tetragonal AgLa2Sb4 (space group No. 115), 121Sb Mössbauer spectrum | r2SCAN+rVV10 | mean isomer shift against InSb -0.40 mm/s
tetragonal PdSb5Ti10 (space group No. 97), 121Sb Mössbauer spectrum | DFT-r2SCAN | mean isomer shift against InSb 2.37 mm/s
monoclinic FeNiSb6 (space group No. 12), 121Sb Mössbauer spectrum | DFT-r2SCAN | mean isomer shift against InSb -0.80 mm/s
orthorhombic Sb2ZnZr (space group No. 38), 121Sb Mössbauer spectrum | DFT-r2SCAN | mean isomer shift against InSb -0.09 mm/s
triclinic AmO6RaSbSr (space group No. 2), 121Sb Mössbauer spectrum | DFT-r2SCAN | mean isomer shift against InSb 7.70 mm/s
tetragonal Ag3Ba2PdSb4 (space group No. 115), 121Sb Mössbauer spectrum | r2SCAN+rVV10 | mean isomer shift against InSb -0.33 mm/s
tetragonal Ag4Sb3SnSr2 (space group No. 115), 121Sb Mössbauer spectrum | r2SCAN+rVV10 | mean isomer shift against InSb 0.58 mm/s
monoclinic antimony(III) sulfide (space group No. 12), 121Sb Mössbauer spectrum | r2SCAN+rVV10 | mean isomer shift against InSb -5.85 mm/s
Mg5MnSb4 (space group P3m1), 121Sb Mössbauer spectrum | r2SCAN+rVV10 | mean isomer shift against InSb 1.31 mm/s
orthorhombic BaCuSb3 (space group No. 63), 121Sb Mössbauer spectrum | r2SCAN+rVV10 | mean isomer shift against InSb -1.65 mm/s
tetragonal Pd3Sb4Sr2Zr (space group No. 115), 121Sb Mössbauer spectrum | DFT-r2SCAN | mean isomer shift against InSb 0.49 mm/s
tetragonal CeCoSb2 (space group No. 129), 121Sb Mössbauer spectrum | DFT-r2SCAN | mean isomer shift against InSb 0.25 mm/s
tetragonal Pd3Sb4ScSr2 (space group No. 115), 121Sb Mössbauer spectrum | DFT-r2SCAN | mean isomer shift against InSb 0.50 mm/s
PrAuSb2 (space group P4/nmm), 121Sb Mössbauer spectrum | r2SCAN+rVV10 | mean isomer shift against InSb -0.38 mm/s
hexagonal CaCuSb (space group No. 187), 121Sb Mössbauer spectrum | DFT-r2SCAN | mean isomer shift against InSb 2.09 mm/s
TaNbSi2Sb2 (space group P4mm), 121Sb Mössbauer spectrum | DFT-r2SCAN | mean isomer shift against InSb 0.79 mm/s